Calculated properties

Formula, Space group, System, Theory, Remark, Result, experiment
ordered GaAs0.75Sb0.25, "Pmm2, No. 25", -, GFN1-xTB (tight binding), -, volume 25.3 Å³/atom, -
NbWSe4, C2/m, -, PBE+D3(BJ), -, lattice constant a 25.82 Å; lattice constant b 3.349 Å; lattice constant c 5.798 Å; density 8.056 g/cm³; mean distance to the nearest neighbour 2.545 Å; β of the conventional cell 102.9 °, -
ordered Ga0.75In0.25N, "Cm, No. 8", -, mBJ, -, hole mass (harmonic mean over directions) 0.655 m_e, -
yttrium tantalate (100) surface, "I-4m2, No. 119", film 6.0 angstroms in thickness, revPBE, -, surface energy 0.77 J/m2, -
InGa3C3 (11-20) surface, "P-6m2, No. 187", film 6.9 angstroms in thickness, PBEsol, -, mean distance to the nearest neighbour 2.001 Å; distance between the film's outermost nuclei 5.475 Å; shortest distance between two atoms 1.916 Å, -
HfSSe, "Cm, No. 8", -, r2SCAN+D3(BJ), doubtful, mean electron mass 0.55 m_e, -
Al4SbAs3, P-43m, -, HSE06, -, computed band gap 1.40 eV, -
CoCuSi2, Pmc21, -, PBEsol, -, density of states within about 0.4 eV of the Fermi level 0.314 states/eV per atom, -
monoclinic AlGaO3 (100) surface, "C2/m, No. 12", film 10.4 angstroms in thickness, PBE, -, electron affinity 4.29 eV, -
Sn3S2Se4, "P-3m1, No. 164", "Cl-on-Se substitution (Cl_Se) (site 1 of 2), 1 in every 16 substituted", LDA, doubtful, computed widest gap near the Fermi level 0.310 eV, -
Ruddlesden-Popper Ba2ZrO4 (001) surface, -, film 13.4 angstroms in thickness, PBEsol, -, surface energy 0.57 J/m2, -
cubic cadmium fluoride (111) surface, -, film 19.0 angstroms in thickness, revPBE+D3(BJ), -, ionization energy 8.13 eV, "CdF2 (Fm-3m): ionisation energy 11.7 eV (photoemission threshold, UPS)"